Simulation summary

a collision-limit estimate on ωB97M-V//PBE0-D3(BJ) gives the gas-phase reaction ZrCl2(NH2)2 → ZrCl(NH2)2 + Cl (remark: not checked against measurements) a common logarithm of an upper bound on the high-pressure-limit rate constant in s⁻¹ at 200 °C of -38.1, a common logarithm of an upper bound on the high-pressure-limit rate constant in s⁻¹ at 300 °C of -28.5 and a common logarithm of an upper bound on the high-pressure-limit rate constant in s⁻¹ at 400 °C of -21.8.
optB88-vdW//rev-vdW-DF2 predicts that adsorbed Al(N(CH$_{3}$)$_{2}$) fragment on the mixed Al–Co-terminated (110) facet of CoAl (remark: the same calculation in rev-vdW-DF2 missed its lab check) has a formation energy relative to Al(s), CH$_{4}$(g), NH$_{3}$(g) and H$_{2}$(g) of -0.14 eV.
scalar-relativistic Hartree-Fock predicts that a neutral Al atom interacting with a neutral Te atom in vacuum (pair energy minus the sum of the isolated-atom energies, lowest state found) (remark: not checked against measurements) has a pair interaction energy at an interatomic distance of 0.2 Å of 11804.0 eV, a pair interaction energy at an interatomic distance of 0.25 Å of 7290.7 eV, a pair interaction energy at an interatomic distance of 0.3 Å of 4864.0 eV, a pair interaction energy at an interatomic distance of 0.35 Å of 3387.5 eV, a pair interaction energy at an interatomic distance of 0.4 Å of 2392.4 eV and a pair interaction energy at an interatomic distance of 0.45 Å of 1731.9 eV.
rev-vdW-DF2 gives SiH2(NMe2)2 adsorbed on bare C54-TiSi2(001) (non-dissociative adsorption, θ = 0.64 nm⁻²) (remark: the thin slab distorts; the surface is metastable, as it has a lower form) a min. d(N–Ti), adsorbate N to surface Ti of 2.19 angstrom.
HSE06+rVV10 on r2SCAN+rVV10 geometries predicts that lone Zn atom on a substrate-free h-BN monolayer with a four-atom hole left by taking out one N and its three nearest neighbours (remark: the same calculation in r2SCAN+rVV10 missed its lab check) has an E$_{b}$ at the lowest-energy site, relative to the free atom (positive = bound) of 3.99 eV and a relative energy of the deepest site (zero: adatom on pristine sheet) of -3.85 eV.
rev-vdW-DF2//r2SCAN+rVV10 predicts that the reaction O-H* + Ti(OiPr)4 → O-Ti(OiPr)3* + iPrOH (first ligand exchange) on hydroxylated monoclinic HfO$_{2}$($\bar{1}$11) with 2.3 terminal and 2.3 bridging OH/nm² (1.31 nm² surface cell) (remark: r2SCAN+rVV10 missed its lab check on barriers) has an E$_{a}$ (relative to the adsorbed state) of 0.71 eV, a transition state energy with respect to the isolated reactants of -2.02 eV and a reverse activation energy from the adsorbed products of 0.10 eV.
HSE06 on r2SCAN geometries gives an O atom (bonded to 1 In and 3 Zn at 1.99 to 2.20 Å) in amorphous indium gallium zinc oxide with an atomic ratio of In:Ga:Zn = 2:1:2 (melt-quench model no. 1, without defects) (remark: such values missed their lab check; a learned potential made the glass) a C_Q(¹⁷O) of -1.56 MHz.
RPBE//rev-vdW-DF2 predicts that *CHC(C)O → *CC(C)O + *H over Ru(10$\bar{1}$5) has an activation barrier relative to the adsorbed reactant of 0.64 eV.
LAK on r2SCAN geometries gives a Zn atom (bonded to 4 O; 3.70 Å from the defect) at interstitial H (charge -1; as a hydroxyl; nearest metals Zn at 2.2 Å, In at 2.6 Å, Zn at 2.9 Å, In at 3.1 Å and In at 3.1 Å) in amorphous InZnO_x (In/Zn = 2/1) (remark: such values missed their lab check; a learned potential made the glass; the structure isn't a minimum in HSE06; it may ionize in a larger cell; metals trap two of the electrons, and in HSE06 such forms are almost never as stable as charge +1; includes a lasting rearrangement of the glass) a C_Q(⁶⁷Zn) of 18.5 MHz.
PBE0-D3(BJ)//ωB97X-D3(BJ) gives gaseous Al(NEt2) (name: (diethylamido)aluminium) a vertical ionization potential of 7.71 eV.
harmonic transition-state theory on r2SCAN+rVV10//rev-vdW-DF2 gives the reaction CH2NH* → CHNH* + H* on Al/Rh-terminated RhAl(110) (remark: the same calculation in rev-vdW-DF2 missed its lab check on barriers) a log10 of the rate constant of the forward reaction in s⁻¹ at 200 °C of 11.9, a log10 of the rate constant of the forward reaction in s⁻¹ at 300 °C of 12.1, a log10 of the rate constant of the forward reaction in s⁻¹ at 400 °C of 12.3, a log10 of the reverse rate coefficient in s⁻¹ per surface site at 300 °C, for unit coverages of the reacting species of 7.4 and a log10 of the reaction probability per gas-surface collision at 300 °C of 0.0.
HSE06-D3(BJ)//r2SCAN+rVV10 gives a full inhibitor layer of aniline (bound by aniline + Cl* → C6H6N* + HCl) on Cl-passivated Si(100)-2×1 with each dimer atom bonded to one Cl (grafting density 3.4 molecules/nm², 1.18 nm² simulation cell) (remark: r2SCAN+rVV10 missed its lab check on layers' densities and losses; this layer may not form) a mean energy of reaction per molecule of 0.13 eV and a reaction energy for re-adsorption of the most weakly bound molecule of -0.06 eV.